Simulation summary

| compound | symmetry | case | method | remark | result |
|---|---|---|---|---|---|
| Sr₅Sc₁₂TeSe₂₄ | P1, triclinic | - | HSEsol | - | V/N 26.7 Å^3/atom |
| SiTeCl₂ | Cmcm, orthorhombic | - | HSE | - | calculated E_g (direct) 3.31 eV; calculated band gap in the presence of spin-orbit coupling 3.05 eV; density 2.36 g cm⁻³; energy above the convex hull of competing phases 39 meV per atom |
| Ti₆GaC₅Sb | P3m1, trigonal | - | r²SCAN | - | E_f -0.84 eV/atom |
| K₄Bi₂H | P4₂/mbc, tetragonal | - | r²SCAN | - | density 3.72 g cm⁻³; energy above the convex hull of competing phases 165 meV per atom; E_coh per atom 1.75 eV/atom; N(E_F) 0.28 per eV per atom |
| Ca₃Cd₂As₂Se₂ | R3̄m, rhombohedral | - | r2SCAN+rVV10 | - | V/N 24.8 Å^3/atom |
| Ga23Sn6IrO48 | Cm | - | r2SCANh | - | E_f -2.00 eV/atom |
| Sr(VO)2(AsO4)2 | P212121 | - | r2SCAN+U | - | density 4.23 g cm⁻³; energy above the convex hull of competing phases -15 meV per atom |
| PtCu₈ | I4/mmm, tetragonal | - | r²SCAN | - | E_f -0.07 eV/atom |
| Nb24As17S10 | Cm | (001) surface | PET-MAD, on structures that it relaxed and DFT didn't | on the first side of (001), with the saddle 0.69 eV below the gas | E_a(H₂(g) dissociative adsorption, MLIP//MLIP) 0.00 eV |
| RuZn₃ | I4/mmm, tetragonal | - | r²SCAN | - | density 9.14 g cm⁻³; energy above the convex hull of competing phases -31 meV per atom; E_coh per atom 2.85 eV/atom; N(E_F) 0.20 per eV per atom |
| Co₂As₂O₇ | P2₁/c, monoclinic | - | r²SCAN | - | E_f -1.27 eV/atom |
| BeAl₂SiAs₄ | I4̄, tetragonal | - | DD-r2SCANH with spin-orbit coupling | - | calculated energy gap 1.90 eV |